Computed values

r²SCAN+D3(BJ) predicts that a (111)-oriented L12 ZrPt₃ surface (space group Pm3̄m, No. 221) (4.6 Å thick) has a workfunction of 5.15 eV.

r²SCAN+D3(BJ) gives a (010)-oriented Cu₂GeO₃ surface (space group Cc, No. 9) (15.9 Å thick) (remark: doubtful: the cells may differ in a second way, such as a distortion that only some of them made, so their differences needn't come from the stated change) a conduction band minimum below the vacuum level of 5.39 eV.

SevenNet-0 (machine-learned potential) predicts that a neutral S vacancy (next to 2 Sn and 1 V) in VSnS₄ (space group P2/c, No. 13) (24 atoms per supercell, pure elements as reference) (remark: doubtful: it includes the strain energy of another functional's geometry) has a formation enthalpy of 0.53 eV.

HSE06 hybrid DFT gives a (112̄0)-oriented Ag₆Cu surface (space group R3̄, No. 148) (3.7 Å thick) a workfunction of 4.29 eV.

r²SCAN+D3(BJ) predicts that SrYAgSTe₂ (space group Cmcm, No. 63) has a directionally averaged hole effective mass (harmonic mean) of 0.352 m₀.

rVV10 gives a free-standing 2D crystal of HfTaSe₂Te₂ (space group Cm, No. 8) (2 ML) a cleavage energy Ecl of 0.47 J m-2.

r²SCAN+D4 gives the (010) surface of KAsF6 (space group C2/m) (15.4 Å film) a computed minimum direct band gap of 6.620 eV.

v2-sregTM predicts that Ag₂AuIn (space group Fm3̄m, No. 225) (remark: doubtful) has a reflectance at 589 nm of 68.54 %, a 589 nm refractive index of 1.674 and a 193 nm refractive index of 1.144.

PET-OMat-S (machine-learned potential) gives a Mn-for-Mo substitution in HfZr₂MoC₄ (space group R3m, No. 160) (site fraction 1/4) a substitutional energy of 1.10 eV.

HSEsol predicts that TiIrGe (space group P63/mmc) has an electronic density of states near the Fermi level (within about 0.4 eV) of 0.445 states/eV per atom.

HISS gives a (101̄0)-oriented Sc₂HfZn₆ surface (space group P6/mmm, No. 191) (12.9 Å thick) an electronic density of states near the Fermi level (within about 0.2 eV) of 0.640 states/eV per atom.

DFT (PBEsol) gives a (100)-oriented YPtAg₂ surface (space group I4/mmm, No. 139) (4.0 Å thick) a surface formation energy of 1.42 J m-2.

r2SCAN meta-GGA predicts that a Cd-for-Tl substitution in Pd₂TlSe₃ (space group P3̄m1, No. 164) (site fraction 1/6) has a substitutional energy of 0.33 eV.

r2SCAN meta-GGA predicts that TaNbW₂Co₆Ni₆ (space group Imm2, No. 44) has an average bond length from Nb to its 12 closest atoms of 2.557 Å.

HSE12s gives CsSmS₂ (space group R3̄m, No. 166) a net magnetization of 1.25 μ_B/atom.

MACE-MPA-0 (machine-learned potential) gives Ti₅Co₇ (space group P3̄m1, No. 164) an elastic constant C44 of 31.78 GPa, a Hill-averaged Poisson ratio of 0.367, a polycrystalline longitudinal elastic wave velocity vl of 5.817 km/s, a shear sound speed (polycrystalline) of 2.667 km/s and a Debye temperature (elastic) of 381.6 K.

DFT (PBEsol) predicts that CoPt (space group R3m) has a computed VBM–CBM gap of 0.00 eV. In the lab, CoPt (phase not stated) shows a band gap of 0 eV (metallic, no gap).

r2SCAN meta-GGA gives Mn₈CN (space group Fm3̄m, No. 225) a volume of 12.9 A^3/atom.

HSE06 hybrid DFT gives Mg2AgGaSeS3 (space group Cm) an average bond length from S to its 4 closest atoms of 2.444 Å and an average bond length from Se to its 4 closest atoms of 2.547 Å.

DFT-LDA gives ZnCd3Se8 (space group R-3) a directionally averaged hole effective mass (harmonic mean) of 0.345 m₀ and an energy of mixing ΔE_mix (reference states: CdSe₂ and ZnSe₂, both in space group Pa3̄) of 0.249 meV atom⁻¹.

PBEsol+D3(BJ) gives a (100)-oriented RbSrCl₂Br surface (space group P4/mbm, No. 127) (11.4 Å thick) (remark: doubtful: it includes the strain energy of another functional's geometry) a surface formation energy of 0.35 J m-2.

r2SCAN meta-GGA predicts that a Cu-for-Zn substitution in defect chalcopyrite zinc gallium selenide (space group I4̄, No. 82) (site fraction 1/5) has a substitutional energy of 1.79 eV.

SevenNet-0 (machine-learned potential) predicts that the (010) surface of NbMoAl6 (space group C2/m) (7.7 Å film) has a surface formation energy of 1.36 J m-2.

HSE06 hybrid DFT gives a (010)-oriented CaAu₃Sn₃ surface (space group P2₁/m, No. 11) (9.4 Å thick) an electronic density of states near the Fermi level (within about 0.2 eV) of 0.317 states/eV per atom.